Simulation summary

BeZn4S5 (I-4m2) was studied in DFT-PBEsol, where its electron effective mass equals 0.21 m0.
Within TPSS, Al2GaB2As5 (R3m, rhombohedral) is found to have an electron effective mass of 0.22 m0.
Within DFT-PBEsol, ZrAu2Cs2S3Se (P1, triclinic) is found to have an electron effective mass of 0.28 m0.
ordered Cd0.8Hg0.2S (R3m, rhombohedral) was studied in DFT-r2SCAN, where its electron effective mass equals 0.12 m0.
Within DFT-PBEsol, Li2LaYTe4 (P2/m) (remark: doubtful) is found to have an electron effective mass of 0.38 m0.
Within DFT-r2SCAN, CaRbCsCl4 (I4mm, tetragonal) is found to have an electron effective mass of 0.45 m0.
CdSc4P4S (R3m) was studied in DFT-r2SCAN, where its electron effective mass equals 3.55 m0.
KLiPdO2 (C2/m) was studied in DFT-r2SCAN, where its electron effective mass equals 1.50 m0.
Ga2InPAs2 (Cm, monoclinic) was studied in DFT-PBEsol, where its electron effective mass equals 0.03 m0.
Within MGGAC, AsSeCl (R3m, rhombohedral) is found to have an electron effective mass of 0.29 m0.
ScRbSe2 (R-3m, rhombohedral) was studied in DFT-PBEsol, where its electron effective mass equals 0.60 m0.
Within r2SCAN+rVV10+SOC, PtSnTiSe6 (P312, trigonal) (remark: doubtful: the gap is so narrow that the bands may be inverted) is found to have an electron effective mass of 0.95 m0.